Simulation summary

Ni2Si (space group No. 62) (0.2 atomic percent excess silicon) was studied in r2SCAN + transition-state theory with r2SCAN vibrations (remark: this method missed its lab check on diffusion in compounds; a lower path may exist), where its diffusion activation energy Q of Ni along [100] for net transport, not tracer diffusion, at 300 °C equals 1.38 eV, its log10 D_Ni (cm²/s) at 100 °C, ∥ a, net transport, not tracer equals -22.7, its log10 D_Ni (cm²/s) at 300 °C, ∥ a, net transport, not tracer equals -16.1, its log10 D_Ni (cm²/s) at 400 °C, ∥ a, net transport, not tracer equals -14.3, its frequency factor D_0 for net Ni transport along a (not the tracer value) equals 0.0001 cm²/s and its ΔV* for Ni diffusion ∥ a (net transport, not tracer) equals 0.47 atomic volumes.
Within PBEsol + transition-state theory with r2SCAN vibrations, Ni5Al3 (space group No. 65) (0.2 at.% Al excess, a < b) (remark: the same calculation in r2SCAN missed its lab check on diffusion in compounds; a lower path may exist) is found to have an activation energy for net-transport (non-tracer) diffusion of Ni along the c axis at 300 °C of 2.75 eV, a log₁₀ of the c-axis Ni diffusivity for net mass transport (not the tracer diffusivity) in cm²/s at 100 °C of -39.0, a log₁₀ of the c-axis Ni diffusivity for net mass transport (not the tracer diffusivity) in cm²/s at 300 °C of -26.1 and a log₁₀ of the c-axis Ni diffusivity for net mass transport (not the tracer diffusivity) in cm²/s at 400 °C of -22.5.
Within PBEsol + transition-state theory with r2SCAN vibrations, Ni2Al3 (space group No. 164) (stoichiometric composition) (remark: the same calculation in r2SCAN missed its lab check on diffusion in compounds; leaves out a mechanism that could be faster; a lower path may exist) is found to have an E_a of Ni net-transport diffusivity (not tracer) at 300 °C, ⊥ c of 3.02 eV, a lg(D_⊥c/(cm²/s)) of Ni, net-transport non-tracer diffusivity, T = 100 °C of -41.1, a lg(D_⊥c/(cm²/s)) of Ni, net-transport non-tracer diffusivity, T = 300 °C of -26.9 and a lg(D_⊥c/(cm²/s)) of Ni, net-transport non-tracer diffusivity, T = 400 °C of -22.9.
Al3Ni (space group No. 62) (0.2 atomic percent excess nickel) was studied in PBEsol + transition-state theory with r2SCAN vibrations (remark: the same calculation in r2SCAN missed its lab check on diffusion in compounds; leaves out a mechanism that could be faster; a lower path may exist), where its activation energy for net-transport (non-tracer) diffusion of Ni along the c axis at 300 °C equals 1.72 eV, its log₁₀ of the c-axis Ni diffusivity for net mass transport (not the tracer diffusivity) in cm²/s at 100 °C equals -26.3, its log₁₀ of the c-axis Ni diffusivity for net mass transport (not the tracer diffusivity) in cm²/s at 300 °C equals -18.2 and its log₁₀ of the c-axis Ni diffusivity for net mass transport (not the tracer diffusivity) in cm²/s at 400 °C equals -16.0.
NiSi (space group No. 62) (stoichiometric composition) was studied in PBEsol + transition-state theory with r2SCAN vibrations (remark: the same calculation in r2SCAN missed its lab check on diffusion in compounds; a lower path may exist), where its local Arrhenius slope at 300 °C, as an activation energy, of the net-transport (not tracer) diffusivity of Ni in the b direction equals 3.30 eV, its log10 of the mass-transport (non-tracer) diffusion coefficient of Ni along the b axis in cm²/s at 100 °C equals -44.0, its log10 of the mass-transport (non-tracer) diffusion coefficient of Ni along the b axis in cm²/s at 300 °C equals -28.5 and its log10 of the mass-transport (non-tracer) diffusion coefficient of Ni along the b axis in cm²/s at 400 °C equals -24.1.